wurtzite AlN in P6_3mc was studied in HSE06 (remark: with a line 75% as strong at 621 cm⁻¹), where its HSE06 Raman shift of the most intense line equals 666 cm^-1.

Within r2SCAN, a (11-1) slab of two-layer pseudowollastonite (CaO3Si) is found to have a surface energy γ of 0.9 J/m².

WMoIrB2 in Imm2 was studied in r2SCAN+rVV10, where its bulk elastic modulus equals 348 GPa.

Cu2SCl in I-42d was studied in r2SCAN, where its optical transmission window width above the lowest-energy plasmon equals 0.20 eV, its photon-energy span of the hyperbolic band equals 0.00 eV, its C* value in CIELAB colour space equals 42, its lightness L* equals 42, its CIELAB a* equals -29 and its b* component in CIE L*a*b* color space equals 31.

Within r2SCAN+rVV10, CdIn in P63/mmc is found to have a spin polarization of the current (negative for minority spin) of 0.00 %, a root mean square Fermi velocity of 12.88 10⁵ m/s, a lowest Drude plasma frequency in any crystal direction of 7.42 eV, a resistivity scaling figure of merit ρ_0 × λ of 10.9 10⁻¹⁶ Ω m², a resistivity–mean free path product along the most favorable axis of 10.6 10⁻¹⁶ Ω m² and a resistivity–mean free path product along the least favorable axis of 11.7 10⁻¹⁶ Ω m².

Within r2SCAN, Au5Na3S4 in Ccce is found to have a bulk elastic modulus of 36 GPa.

Within r2SCAN, CuHfSn in P6_3mc is found to have a D_calc of 10.88 g/cm3, a ΔE vs. competing phases of -12 meV per atom, an E_coh of 4.80 eV/atom and a Fermi-level density of states of 0.33 per eV per atom.

Within r2SCAN, ScAlZr12N16 in P4/mmm is found to have an atomic volume of 12 A^3/atom.

Al2Co2Si in P-3m1 was studied in r2SCAN, where its bulk elastic modulus equals 175 GPa.

Within r2SCAN, Hf6N5 in C2/m is found to have a photon-energy span of the hyperbolic band of 0.00 eV, a C* value in CIELAB colour space of 4, a lightness L* of 86, a CIELAB a* of -2, a b* component in CIE L*a*b* color space of 3 and a minimum plasma energy over polarizations of 3.54 eV.

Within r2SCAN, a (120) slab of LaNaO6Rh2 in Pmn2_1 is found to have a surface energy γ of 1.3 J/m².

Within PBEsol, Ba2BiH2 in I4/mmm is found to have a G of 14 GPa and a Young's modulus E of 36 GPa.

Within r2SCAN, BBe2CuS4 in Pmn2_1 is found to have an atomic volume of 14 A^3/atom.

Ba4Mg2B3C9O15N9 in R3 (gap: HSE06, wavelength: 589, thickness: 500) was studied in r2SCAN with independent particles and HSE06's gap, at 589 nm, where its index of refraction at λ = 589 nm (if hν is below the direct bandgap) equals 1.83 and its birefringence at 589 nm (if below the direct band gap) equals 0.285.

O7TiV2 in Pna2_1 (temperature: 300) was studied in Boltzmann equation in r2SCAN+U, where its orientation-averaged phonon thermal conductivity at T = 300 K from r²SCAN+U Boltzmann transport calculations equals 1.75 W m-1 K-1, its lattice thermal conductivity along the least conductive direction at 300 K (BTE, r2SCAN+U) equals 1.58 W m-1 K-1, its ratio of κ_ph along the most conductive direction to that along the least conductive (300 K, Boltzmann equation, r²SCAN+U) equals 1.18, its r2SCAN+U average phonon linewidth-to-frequency ratio at 300 K equals 3.4 % and its fraction of the lattice thermal conductivity from wave-like tunneling at 300 K in r2SCAN with a Hubbard U correction equals 36 %.

CoNaO4Pt in P4_122 was studied in r2SCAN, where its E_form equals -1.2 eV/atom.

Within r2SCAN, Al3Ti2Zn in Cmmm is found to have a G of 86 GPa and a Young's modulus E of 207 GPa.

γ-BLiO2 (temperature: 300) was studied in PBEsol, where its maximum directional κ_lat at T = 300 K from the phonon BTE with PBEsol force constants equals 35.06 W m-1 K-1, its average lattice thermal conductivity of the isotopically pure crystal at 300 K (BTE, PBEsol) equals 33.78 W m-1 K-1, its four-phonon scattering fraction for heat-carrying phonons at 300 K (BTE, PBEsol) equals 4.0 %, its phonon mean free path at 50% cumulative lattice thermal conductivity at 300 K (BTE, PBEsol) equals 67.8 nm, its κ_L along a at 300 K (PBEsol, phonon BTE) equals 31.54 W m-1 K-1 and its b-axis lattice thermal conductivity κ_lat at 300 K (PBEsol, phonon BTE) equals 31.54 W m-1 K-1.

Within r2SCAN, GdRu2Sb in Fm-3m (temperature: 300) is found to have a four-phonon (4ph) share of scattering among the phonons responsible for heat transport at 300 K from the Peierls–Boltzmann equation in r2SCAN of 10.6 %, a MFP below which phonons contribute 50% of κ_lat at 300 K (r²SCAN, BTE) of 19.9 nm and a lattice thermal conductivity enhancement on isotopic purification at 300 K (r2SCAN) of 8.3 %.

Within r2SCAN+rVV10, Mg2CdTe3 in Imm2 is found to have a magnetic moment of 0.0 μB/atom.

Within PBEsol, HfMoTi2 in F-43m (remark: the magnetic order is undecided) is found to have a site magnetic moment (max.) of 0.61 Bohr magnetons, a μ_0M_s of 0.21 T, a magnitude of the spin polarization at the Fermi level of 1 % and a magnetic energy difference ΔE = E_other − E_FM (lowest-energy other order) of 1 meV per magnetic atom.

Within r2SCAN+rVV10, GaIrSe3 in R3m is found to have a bulk elastic modulus of 51 GPa.

Within r2SCAN, a (110) slab of O5Sc2Ti in Cmc2_1 is found to have an E_vac − E_VBM of 6.4 eV.

AsMg2P3Sn2 in C2 was studied in strained cells' stresses (r2SCAN+rVV10), where its AMSET input longitudinal modulus equals 99 GPa.